- N-decorated O vacancy near the interface of amorphous HfO2 on amorphous Al2O3, depth in a-Al2O3 = 0.1 Å, relative to interface 1: r2SCAN (remark: one site in one model; shallow levels aren't counted; the defect moves or rebonds away from this site; includes a wider rearrangement of the stack; its depth differs with its charge) stable charge state at the VBM of amorphous HfO2 4 e, stable charge state at the CBM of amorphous HfO2 -1 e
- an O vacancy near the interface of amorphous HfO2 on amorphous SiO2, 2.7 Å into the amorphous HfO2 from interface 1: HSE06 (remark: one site in one model; shallow levels aren't counted; includes a wider rearrangement of the stack; a lower structure may be missing) stable charge state at the VBM of amorphous HfO2 2 e, stable charge state at the CBM of amorphous HfO2 0.00 e